cubic SnMoO4 in #198
functional: r2SCAN+U+rVV10
magnetic moment per atom: 0.0 Bohr magnetons per atom

monoclinic LiAs5O12 in #6
functional: HSE
bandgap calculated with spin–orbit coupling (SOC): 4.38 eV

LaCrO3 in Pnma
functional: r²SCAN
modulus of elasticity in shear: 98 GPa
elastic modulus (E): 250 GPa

Ca3Ga3Ge2TaO14 in P321, interstitial H
functional: the study of a defect in HSE06 (with r2SCAN's lattice and size correction)
depth of the defect donor level from the conduction band edge (HSE06 hybrid functional): 1.07 eV
HSE06 acceptor ionisation energy of the defect, measured from the top of the valence band: 4.43 eV
min(ET − EV, EC − ET) for the deepest defect level in HSE06: 1.07 eV
formation energy of interstitial H⁺ at the valence band maximum (HSE06, relative to H2 gas): -2.86 eV

Pd2AuAl in P4/mbm
functional: r²SCAN
average volume per atom: 15 Å^3/atom

orthorhombic ordered CdSn0.6Ge0.4N2 in #33
functional: r²SCAN
magnetic moment per atom: 0.0 Bohr magnetons per atom

Hg3InAsSF4 in P3m1
functional: r²SCAN
modulus of elasticity in shear: 11 GPa
elastic modulus (E): 30 GPa

monoclinic Ga5Al3SiO14 in #8
functional: r²SCAN
magnetic moment per atom: 0.0 Bohr magnetons per atom